Calculated properties

RPBE ΔSCF on r2SCAN+rVV10 geometries gives an As atom (bonded to 3 N, and to Cu of the surface) of intact adsorbed As(NMe2)3 on uncovered (111) face of copper (adsorption density 1.14 nm⁻²) (remark: not checked against measurements) a core-level As 3d5/2 binding-energy shift (relative to As bonded to 3 N in gaseous As(NMe2)3, after adding the adsorbate-free surface's work function) of -0.24 eV.
HSE06-D3(BJ)//r2SCAN+rVV10 predicts that the etch reaction PdCl2(s) + 2 Hacac(g) → Pd(acac)2(g) + 2 HCl(g) of PdCl$_{2}$(s) (Pnnm) (remark: only r2SCAN+rVV10 has a lab check's verdict) has a ΔE$_{overall}$ per atom removed of 1.85 eV.
r2SCAN on HSE06 geometries predicts that In$_\text{Hf}$–N$_\text{O}$ in monoclinic hafnium oxide (P2$_{1}$/c, #14) (charge +1, spin 1/2, on the O site with 3 Hf at a mean 2.08 Å, about C1 symmetry, nucleus: O with 1 N at 1.39 Å and 3 Hf at 2.24 to 2.29 Å, 1.39 Å from the atom with the most spin) (remark: in a test radical the isotropic part was over 25% off the all-electron value) has a ¹⁷O isotropic hyperfine coupling constant of -23.4 MHz and a ¹⁷O dipolar hyperfine coupling T (A∥ = a$_{iso}$ + 2T) of -20.6 MHz.
r2SCAN with semicore states gives an O atom (bonded to 4 In at 2.05 to 2.35 Å) in amorphous indium zinc oxide with an atomic In:Zn ratio of 1:1 (quenched structure 6, no defects) (remark: such values missed their lab check; a learned potential made the glass) a ¹⁷O quadrupole coupling C_Q (eQV_zz/h) of 1.98 MHz.
HISS + transition-state theory with r2SCAN prefactors predicts that hydrogen interstitial (H_i) in amorphous Ga$_{2}$O$_{3}$ (N = 180 atoms, sample 7) (remark: a learned potential made the glass; the activation energy is too high, to judge by measurements) has a log₁₀(D / cm² s⁻¹) at 100 °C for E$_{F}$ = E$_{CBM}$, including trapping at q = -1 of -32.1 and a log₁₀(D / cm² s⁻¹) at 200 °C for E$_{F}$ = E$_{CBM}$, including trapping at q = -1 of -25.5.
r2SCAN+rVV10 gives a C atom (in a molecule with no bond to the surface; bonded to 2 H, C and P; one of 3 alike) of intact adsorbed PEt3 on α-cristobalite SiO2(101) with 4.9 single silanols per nm² (coverage 0.61 per nm²) a bond distance R(C–H) of 1.09 Å, a d(C–C) of 1.53 Å, a bond distance R(C–P) of 1.84 Å and a height h above the top non-H atom of the adsorbate-free slab of 2.9 Å.
RPBE ΔSCF on r2SCAN+rVV10 geometries predicts that a surface Al atom (bonded to 8 Al, and to N of the adsorbate; level with the adsorbate-free surface's top heavy atom; one of 2 alike) beside the adsorbed product of the step N2H4 → NHNH2* + H* (N2H4 dissociates at a bond to H) on uncovered (111) face of aluminum (adsorption density 0.91 nm⁻²) (remark: its lab check passed, but had no case like this; the product may have lower forms) has a BE(Al 2p3/2) relative to the Fermi edge with single-line experimental calibration of 73.02 eV and an aluminum 2p3/2 core-electron binding energy shift (ΔCEBE) from the same level in the substrate of 0.37 eV.
TASK on r2SCAN+rVV10 geometries predicts that a short-circuited W(110)/ZrO$_{2}$(001)/W(110) capacitor with a polar Pca2_1 film (8 cation planes thick, bcc W strained to fit the film, abrupt single-domain model, polarization counted from cubic fluorite, with 1/2 O added for each outermost cation at its top interface, polarized away from the top interface) (remark: not checked against measurements) has an n-type Schottky barrier shift at the top interface with respect to the stoichiometric case of -0.07 eV.
r²SCAN predicts that an O atom (bonded to 4 Zn; 3.74 Å from the defect) at interstitial H (charge +1; as a hydroxyl; nearest metals Zn at 2.3 Å, Zn at 2.4 Å, Zn at 2.5 Å, Zn at 2.6 Å and Zn at 3.1 Å) in amorphous indium zinc oxide with an atomic In:Zn ratio of 1:5 (remark: not checked against measurements; a learned potential made the glass; without the cell's charged background, about 0.2 eV higher per unit of positive charge; with the core hole its sign may differ) has an initial-state chemical shift of the O 1s binding energy from its mean in the defect-free film of 0.33 eV and a change in the atom's initial-state O 1s binding energy on introducing the defect of 0.26 eV.
GGA-PBEsol predicts that the band of the antisymmetric C-H stretch of CH3 bonded to In (2 modes per cell) at the reacting site after the step InMe3 → InMe2* + Me* on bare Mo(110) (1.1 nm² cell) (remark: such values missed their lab check in r2SCAN+rVV10; the product may have lower forms) has an ω$_{harm}$ (intensity-weighted mean) of 3070 1/cm.
r²SCAN predicts that the point defect W$_\text{i}$ in bixbyite scandium oxide (lowest-energy structure on the migration pathway) (remark: not checked against measurements) has a relaxation volume in charge state +2 with the Fermi level at the valence band maximum of 14.0 Å^3 and an Ω$_{rel}$ for q = +2 with E$_{F}$ at the conduction-band minimum of 16.6 Å^3.
r2SCAN+rVV10//rev-vdW-DF2 predicts that the reaction Rh(C2H4)(acac)* → Rh(acac)* + C2H4* on Rh(100) (acac: acetylacetonate) (remark: this method puts whole depositions too far uphill) has a reaction energy at infinite separation of the adsorbed species of 0.15 eV.
ωB97M-V/SMD//B3LYP-D4 gives the aqueous cleavage of the Si-O bond of Si(CH3)2-O in the ring Si(CH3)2O(SiH2O) (a cluster model of a low-k organosilicate) by acid hydrolysis with H3O⁺ (3 additional explicit water molecules, 1 M etchant, direct pathway without an adduct, not the lowest path found) (remark: this method missed its lab check; probably too high, as the hydronium must stay beside the bond) a Gibbs free energy barrier at 25 °C (largest rise from the reactants or any preceding minimum) of 55.5 kJ mol⁻¹.
DD-r2SCAN + one-dimensional multiphonon theory with HSE06 coupling predicts that B$_\text{Si}$–C$_\text{Si}$ in β-silicon nitride (total magnetic moment 1 μB for q = 0 and 0 μB for q = -1, metastable configuration at q = -1) (remark: the pair isn't bound at some charges; from an extrapolated curve; such values missed their lab check badly, and real capture can be far faster) has a hole trapping cross-section at 300 K, direct multiphonon mechanism, trap charge -1 before capture of 1.4e-16 cm².
r²SCAN gives an O atom (bonded to 3 Ga; 3.87 Å from the defect) at interstitial H (charge -1; as a hydroxyl; nearest metals Ga at 2.4 Å, Ga at 2.7 Å, In at 2.8 Å, In at 3.0 Å and Ga at 3.1 Å) in amorphous In-Ga-Zn-O (In:Ga:Zn = 1:4:1) (remark: not checked against measurements; a learned potential made the glass; metals trap two of the electrons, and in HSE06 such forms are almost never as stable as charge +1; without the cell's charged background, about 0.2 eV higher per unit of positive charge; with the core hole its sign may differ) an initial-state chemical shift of the O 1s binding energy from its mean in the defect-free film of -0.54 eV and a change in the atom's initial-state O 1s binding energy on introducing the defect of 0.11 eV.
HSE gives B$_\text{Al}$–H$_\text{i}$ in wurtzite aluminum nitride (charge 0, spin 1/2, about Cs symmetry, nucleus: Al with 4 N at 1.88 to 1.92 Å and 1 B at 2.46 Å, 2.46 Å from the atom with the most spin, mean of 2 alike) (remark: this charge is never the stable one; the isotropic part lacks core polarization) an isotropic ²⁷Al HFCC of -9.16 MHz and a ²⁷Al dipolar hyperfine coupling b (A$_{∥}$ = a$_{iso}$ + 2b) of 4.83 MHz.
rev-vdW-DF2//r2SCAN+rVV10 predicts that the reaction Ti(OiPr)4 → Ti(OiPr)3* + OiPr* (dissociative adsorption) on adsorbate-free Ge(100) reconstructed p(2×2) with buckled dimers (1.28 nm² surface cell) (remark: not checked against measurements) has a reactant adsorption energy (negative if bound) of -1.50 eV, a reaction energy ΔE, separated reactants → product of -1.35 eV and a reaction energy at the most stable site found, from separated reactants to product of -1.52 eV.
r2SCAN-D4//ωB97X-D3(BJ) predicts that the gas-phase abstraction Sc(acac)3 + CH3 → Sc(CH3C(O)CHC(CH2)O)(acac)2 + CH4 (acac: acetylacetonate) (remark: the same calculation in ωB97M-V missed its lab check on activation energies) has an enthalpy of the doublet transition state relative to the separated reactants at 298 K of 18.6 kJ mol⁻¹.
transition-state theory on r2SCAN+rVV10 predicts that the reaction Ca-O + H2 → Ca-H + H-O of one molecule with one Ca-O bond in amorphous CaMgSi2O6 (at one 2.31 Å bond picked for a low transition state, with the attacked Ca bonded to 6 O, and the leaving O to 1 Si and 2 Ca at angles of 108° and 132° to the bond) (remark: not checked against measurements; a learned potential made the glass; other bonds change too; the attacked bond doesn't fully break; no tunnelling or back reaction) has a log10 prefactor (s⁻¹, incl. ZPE term, 25 °C) of 12.0, a log10 prefactor (s⁻¹, incl. ZPE term, 400 °C) of 12.0 and a log10 prefactor (s⁻¹, incl. ZPE term, 900 °C) of 12.0.
TASK predicts that interstitial H near the interface of SiO2 on 4H-SiC(11-20) (6.8 Å into the 4H-SiC from interface 1, bonded to 1 C + 1 Si at charge +1, bonded to 4 Si at charge -1) (remark: one site in one model; a metastable level in HSE06; the same calculation in HSE06 missed its lab check) has a +1/0 CTL referenced to the 4H-SiC VBM of 2.24 eV.
r²SCAN gives ZnO:Bi (P6_3mc, N_Bi = 5.9×10²⁰ cm⁻³, substitutional on 1.39% of the Zn sublattice) (periodic dopants in the neutral charge state, lattice vectors of the r2SCAN-relaxed undoped host, spin-orbit effects omitted) (remark: the same calculation in HSE06 missed its lab check) an E$_{F}$ − E$_{V}$ of 2.161 eV, an absorption-edge blueshift of 1.016 eV, an optical (conductivity) effective mass of electrons of 0.419 m0 and an intraband plasma frequency of 1.39 eV.
HSE06 on r2SCAN+rVV10 geometries predicts that polar orthorhombic (Pca21) Hf$_{0.5}$Zr$_{0.5}$O$_{2}$ with Sr on 3.12% of the cation sites and compensating vacancies on 1.56% of the O sites (film orientation (111), biaxial strain -2%, one Zr$_{16}$Hf$_{15}$SrO$_{63}$ SQS, switching path: uniform, via Pbcm, oxygen through the cation planes) (remark: not checked against measurements) has an activation barrier for ferroelectric switching of 156.2 meV per formula unit.
PBEsol ΔSCF on r2SCAN+rVV10 geometries predicts that an O atom (in CO; bonded to C; one of 2 alike) of the adsorbed product of the step W(CO)5* → W(CO)4* + CO* (earlier: W(CO)6 dissociates at its bond to CO) on uncovered (111) face of platinum (adsorption density 0.94 nm⁻²) (remark: its lab check passed, but had no case like this; the program warned about the relaxation's electronic state; the product may have lower forms) has a BE(O 1s) relative to the Fermi edge with single-line experimental calibration of 530.49 eV.
HSE predicts that interstitial O near the interface of amorphous HfO2 on amorphous InGaZnO4 (4.5 Å into the amorphous InGaZnO4 from interface 2, bonded to 2 O at charge +2, bonded to 1 In + 2 Zn at charge -2) (remark: one site in one model; shallow levels aren't counted; the defect moves or rebonds away from this site; its depth differs with its charge) has a stable charge state at the VBM of amorphous InGaZnO$_{4}$ of 2 e and an equilibrium defect charge in the n-type limit, E$_{F}$ = E$_{C}$ of amorphous InGaZnO$_{4}$ of -2 e.
r²SCAN predicts that an O atom (bonded to 2 In and 1 Ga; 3.49 Å from the defect) at interstitial H (charge -1; as a hydroxyl; nearest metals In at 2.3 Å, In at 2.4 Å, In at 2.7 Å, In at 2.9 Å and In at 2.9 Å) in amorphous indium gallium oxide with an atomic In:Ga ratio of 3:1 (remark: not checked against measurements; a learned potential made the glass; metals trap two of the electrons, and in HSE06 such forms are almost never as stable as charge +1; without the cell's charged background, about 0.2 eV higher per unit of positive charge; with the core hole its sign may differ) has an initial-state chemical shift of the O 1s binding energy from its mean in the defect-free film of -0.31 eV and a change in the atom's initial-state O 1s binding energy on introducing the defect of -0.03 eV.
DFT-LDA predicts that AlSe/PtSe$_{2}$ bilayer with AlSe in the GaSe structure on top, antiparallel, AbC BaaB stacking (stacking notation starts at the bottom, capitals mark anions, common in-plane lattice imposed on the layers) (remark: not checked against measurements) has a valence band edge referenced to the upper vacuum level of -5.430 eV and a conduction band edge with respect to the vacuum level above the slab of -4.287 eV.
LAK ΔSCF on r2SCAN geometries gives a Mo atom (bonded to 1 C at 1.96 Å, 1 O at 2.22 Å and 6 Mo at 2.58 to 3.31 Å; bonded to the added C; in the electrode's outer plane) at interstitial C (0.3 Å outside the electrode's outer plane) in a stack of amorphous SiO$_{2}$ layer between (110)-oriented molybdenum electrodes with an additional 1.8 oxygen atoms per square nanometre (remark: atoms' shifts narrowly missed their lab check; one small model of the interface; the stack has a lower, rebuilt form) a ΔE$_{B}$(Mo 3d) relative to the same atom in the defect-free system of 0.30 eV.
RPBE gives a Si dangling bond back-bonded to three O atoms near the SiO$_{2}$/Si(110) interface (4.3 Å into the amorphous SiO2 from interface 2, total charge 0, reaction: Si-H + H2O → Si-OH + H2) (remark: one path at one site in one model; may include a change elsewhere in the stack; the reactants have a lower arrangement; not checked against measurements) a forward activation energy of 0.79 eV and an energy of the final state relative to the initial state of -1.20 eV.
r2SCAN on r2SCAN+rVV10 geometries gives the reaction Zn-O + NH3 → Zn-NH2 + H-O of one molecule with one Zn-O bond in vitreous ZnSnO$_{3}$ (one reaction site chosen for a low transition state: 1.92 Å bond, attacked Zn 4-fold coordinated by O, leaving O linked to 2 Zn and 1 Sn, making angles of 123° and 125° with the bond) (remark: barely checked against measurements; a learned potential made the glass; other bonds change too; probably about 0.2 eV too low, to judge by coupled cluster on molecules; the search is unsure in glasses with a metal; includes the molecule's move from another atom, where it may react more easily; the attacked bond doesn't fully break) a transition-state energy above the molecule's lowest state beside the bond of 0.73 eV.
rev-vdW-DF2 gives an ordered monolayer of the phosphonic acid C7H9O3P (R-PO(OH)2 → RPO3H* + ½ H2, R = benzyl) on bare Ru(0001) (4.54 molecules per nm², 2 per cell) (remark: this kind of calculation missed its lab check; such tilts were far too large) an average cant angle of the tails, measured from the surface normal of 51.5 degrees.
r²SCAN predicts that Si dangling bond with mixed Ge/O/Si backbonding near the interface of a HfO$_{2}$/SiO$_{2}$ stack on Si$_{0.5}$Ge$_{0.5}$(001) pseudomorphic to Si (0.7 Å into the Si0.5Ge0.5 from interface 1, the upper (001) face of Si0.5Ge0.5 against SiO2, total charge 0, reaction: Si• + H2O → Si-OH + H) (remark: one path at one site in one model; the released atom ends up bonded, not free; r2SCAN's zero-point terms may not suit the hybrids; not checked against measurements) has an E$_{TS}$ relative to neutral DB + H$_{2}$O(g) of 0.29 eV.
r2SCAN ΔSCF on r2SCAN+rVV10 geometries predicts that an S atom (bonded to 4 W of the surface) of reacted SOCl2 (split into S (on W), O (on W) and 2 × Cl (on W)) on uncovered (110) face of tungsten (adsorption density 0.88 nm⁻²) (remark: its lab check passed, but had no case like this; other products may be lower) has a BE(S 2p3/2) relative to the Fermi edge with single-line experimental calibration of 161.92 eV.